Computed values

Calculations on VReO6 [I4] with DFT-r2SCAN (remark: without LO-TO splitting) yield a highest zone-center phonon frequency of 1045 cm-1.

Measurements on Nb2O5 (amorphous) find a static permittivity of 40. Calculations on niobia (Nb2O5) [C2, monoclinic] with DFT-PBEsol yield a static dielectric constant of 60.8.

Calculations on ICl2F [P6_122, hexagonal] with rev-vdW-DF2 yield a calculated least direct gap of 1.60 eV.

Calculations on LiSnSb [R3m, rhombohedral] with DFT-r2SCAN yield a density of 5.11 g/cm³, a cohesive energy of 2.74 eV/atom and a states at Fermi level of 0.139 per eV per atom.

With a calculation of effective masses (r2SCAN on HSE06's structure, without spin-orbit coupling), we obtain for Pb2ScSbO6 [R3] a mean hole mass in r2SCAN of 1.10 mₑ, a density-of-states mass of the electrons of 0.83 mₑ, an electron mass in the lightest direction of 0.39 mₑ, an electron mass in the heaviest direction of 0.40 mₑ, an electrons' distance to the next band at their edge of 0.94 eV and a density-of-states mass of the holes of 2.94 mₑ.

With DFT-r2SCAN, we obtain for sodium rhenate(VII) (NaReO4) [I-42m, tetragonal] (remark: without LO-TO splitting) a highest zone-center phonon frequency of 985 cm-1.

Calculations on Sn3Te2Br2 [R-3m] with r2SCAN+rVV10 yield a density-of-states mass of the electrons of 0.33 mₑ, an electron mass in the lightest direction of 0.18 mₑ, an electron mass in the heaviest direction of 1.99 mₑ, an electrons' distance to the next band at their edge of 0.46 eV, a density-of-states mass of the holes of 0.45 mₑ and a hole mass in the lightest direction of 0.32 mₑ.

Calculations on SrMgGe [Pnma, orthorhombic] with DFT-HSE06 yield a calculated least direct gap of 0.39 eV.

With DFT-HSE06, we obtain for NaLaZrO4 [Pnma] a calculated least direct gap of 5.52 eV.

Calculations on BaLa4Ti4O15 [P-3c1, trigonal] with DFT-r2SCAN yield an electronic permittivity of 5.59, a lowest optical vibration at Γ of 46 cm⁻¹, a highest vibration at Γ, with the longitudinal shift of 765 cm⁻¹ and a mean frequency of the polar vibrations of 107 cm⁻¹.

Calculations on TiTeSe [P2/m, monoclinic] with DFT-r2SCAN yield a share of sunlight that a flat surface absorbs of 59 % and a transmittance of daylight through a film 200 nm thick of 0.0 %.

Calculations on ScCrC2 [P6_3/mmc, hexagonal] with DFT-r2SCAN yield a net magnetic moment of 0.00 μB/atom.